Calculated properties

## FeB-type TiSi
r²SCAN+rVV10 results
mass density: 4.30 g/cm³
E_coh: 5.68 eV atom⁻¹
DOS at the Fermi level: 0.241 per eV per atom
measured: density = 4.24 g/cm³ (yeite, FeB type, single crystal, calculated from EBSD cell and empirical formula)

## Al₅Sr₃ [P6₃/mmc]
r²SCAN results
mass density: 3.13 g/cm³
E_compound − E_competing phases: 0 meV/atom
E_coh: 3.22 eV atom⁻¹
DOS at the Fermi level: 0.35 per eV per atom

## Ca₁₂PbTi₁₁B₂₄O₇₂ [P1̄]
r²SCAN results
mass density: 3.45 g/cm³
E_compound − E_competing phases: 6 meV/atom
E_coh: 6.57 eV atom⁻¹

## Sn₃Ta₁₃ [Amm2]
r²SCAN results
mass density: 15.05 g/cm³
E_compound − E_competing phases: 93 meV/atom
E_coh: 7.07 eV atom⁻¹
DOS at the Fermi level: 0.71 per eV per atom

## V₄Nb₄FeBa₇O₂₄ [C2]
HSE results
mass density: 6.26 g/cm³
E_compound − E_competing phases: 38 meV/atom

## Er3Ag4Sn4 [Immm]
r²SCAN results
mass density: 9.34 g/cm³
E_compound − E_competing phases: 26 meV/atom
DOS at the Fermi level: 0.21 per eV per atom

## Ta₂ZrC₃ [C2/m]
r²SCAN results
mass density: 11.60 g/cm³
E_compound − E_competing phases: 0 meV/atom
E_coh: 8.23 eV atom⁻¹
DOS at the Fermi level: 0.26 per eV per atom

## Ag18Bi5HfSe18 [P1]
r²SCAN+rVV10 results
mass density: 7.74 g/cm³
E_compound − E_competing phases: 83 meV/atom
E_coh: 3.22 eV atom⁻¹
DOS at the Fermi level: 0.04 per eV per atom